DFT results

DFT-r2SCAN run on rhombohedral Sc2HfRh4Zn (R-3m, no. 166) finished: width of hyperbolic range = 0.00 eV, mean interband ε2 from 800 to 2500 nm = 44
DFT-r2SCAN run on hexagonal LaMnNi3Al (P-6m2, no. 187) finished: width of hyperbolic range = 0.00 eV, mean interband ε2 from 800 to 2500 nm = 39
DFT-r2SCAN run on tetragonal YMg3Au4 (P4/mmm, no. 123) finished: width of hyperbolic range = 0.00 eV, mean interband ε2 from 800 to 2500 nm = 34
DFT-r2SCAN run on orthorhombic YMgRh (Pnma, no. 62) finished: width of hyperbolic range = 0.00 eV, mean interband ε2 from 800 to 2500 nm = 35
DFT-r2SCAN run on monoclinic Pd2Zn5 (C2/c, no. 15) finished: width of hyperbolic range = 0.00 eV, mean interband ε2 from 800 to 2500 nm = 42
DFT-r2SCAN run on ScNiAl2 (Cmcm) finished: width of hyperbolic range = 0.00 eV, mean interband ε2 from 800 to 2500 nm = 29
DFT-r2SCAN run on rhombohedral Zr2RuAl3 (R-3m, no. 166) finished: width of hyperbolic range = 0.00 eV, mean interband ε2 from 800 to 2500 nm = 45
DFT-r2SCAN run on hexagonal Ba2SrAu6 (P6/mmm, no. 191) finished: width of hyperbolic range = 0.00 eV, mean interband ε2 from 800 to 2500 nm = 13